DFT results

CaCoSi in P4/nmm; r2SCAN+rVV10; average QTAIM atomic volume of Ca 16.0 Å3; average QTAIM atomic volume of Co 14.3 Å3; average QTAIM atomic volume of Si 26.0 Å3
Ca3MgSn2 in Ibam, No. 72; DFT-HSE06; calculated minimum direct energy gap 0.60 eV; calculated energy gap including spin-orbit interaction 0.44 eV; calculated smallest same-k valence-to-conduction gap with SOC 0.54 eV
TiCuZn11 in C2/m, No. 12; DFT-r2SCAN; titanium 3d density of states at the Fermi energy per eV per titanium atom 1.17; copper 3d density of states at the Fermi energy per eV per copper atom 0.054; zinc 3d density of states at the Fermi energy per eV per zinc atom 0.006
LaPtIn2 in Cmcm, No. 63; DFT-r2SCAN; imaginary dielectric function ε2 (interband only) at 0.5 eV 35; imaginary dielectric function ε2 (interband only) at 0.75 eV 32; imaginary dielectric function ε2 (interband only) at 1 eV 26; imaginary dielectric function ε2 (interband only) at 1.25 eV 27; imaginary dielectric function ε2 (interband only) at 1.5 eV 26; imaginary dielectric function ε2 (interband only) at 2 eV 24
Zr2PdGa3 in Cm; DFT-r2SCAN; reflectance (λ = 450 nm) 47 %; reflectance (λ = 550 nm) 46 %; reflectance (λ = 633 nm) 49 %; reflectance (λ = 650 nm) 50 %
V6NiGe in Pm-3, No. 200; r2SCAN with spin–orbit coupling; orbital moment per V atom (M ∥ a) -0.005 μ_B; orbital moment per Ni atom (M ∥ a) 0.021 μ_B
Ca3PdSi3 in C2/m, No. 12; DFT-r2SCAN; volume-specific absorption cross-section σ_abs/V of a small sphere in H₂O (400–700 nm) 14 μm²/μm³; volume-specific absorption cross-section σ_abs/V of a small sphere in H₂O (700–1350 nm) 8.7 μm²/μm³
Ba2Au3Zn4Bi in P-4m2, No. 115; DFT-r2SCAN; Ba 5p orbital occupancy per atom 6.0; EF-referenced center of mass of the occupied Ba 5p partial DOS -13.88 eV; Au 5d orbital occupancy per atom 9.8; EF-referenced center of mass of the occupied Au 5d partial DOS -4.65 eV; Zn 3d orbital occupancy per atom 10; EF-referenced center of mass of the occupied Zn 3d partial DOS -7.51 eV
Cu2PdAlSe4 in I-42m, No. 121; DFT-r2SCAN; plasma energy 2.99 eV; root-mean-square Fermi velocity 3.64 ×10⁵ m/s; product of resistivity and mean free path 22.0 ×10⁻¹⁶ Ω m²; minimum plasma energy ħω_p 2.86 eV; ħω_p (max) 3.06 eV; resistivity scaling figure of merit ρλ for the best axis 20.9 ×10⁻¹⁶ Ω m²
La2Sc3Pt4 in P21/c; DFT-r2SCAN; average Bader charge of La 1.47 e; average Bader charge of Sc 1.59 e; average Bader charge of Pt -1.93 e
RbAuBr2 in R-3m, No. 166; r2SCAN+rVV10 shifted to the HSE06 gap; long-wavelength refractive index 1.61; ε∞ 2.59; RI at 589 nm 1.64; static electronic birefringence 0.209; birefringence (λ = 589 nm) 0.228; constringence 31
CaCoC2 in Amm2; DFT-r2SCAN; calcium 3d density of states at the Fermi energy per eV per calcium atom 0.049; cobalt 3d density of states at the Fermi energy per eV per cobalt atom 0.30; carbon 2p density of states at the Fermi energy per eV per carbon atom 0.050
WRuPd in Cmcm, No. 63; DFT-r2SCAN; enthalpy of formation 0.00 eV/atom
ScMn2Co9 in R-3m, No. 166; DFT-r2SCAN; ρλ along the worst axis 14.0 ×10⁻¹⁶ Ω m²; transport spin polarisation 62 %
Zn2SnSe4 in I-4, No. 82; DFT-HSE06; calculated minimum direct energy gap 1.77 eV; calculated energy gap including spin-orbit interaction 1.63 eV; calculated smallest same-k valence-to-conduction gap with SOC 1.63 eV
La5Zn4Sn in P4/mmm, No. 123; DFT-r2SCAN; plasma energy 3.31 eV; root-mean-square Fermi velocity 3.92 ×10⁵ m/s; product of resistivity and mean free path 21.2 ×10⁻¹⁶ Ω m²; minimum plasma energy ħω_p 2.60 eV; ħω_p (max) 3.61 eV; resistivity scaling figure of merit ρλ for the best axis 17.9 ×10⁻¹⁶ Ω m²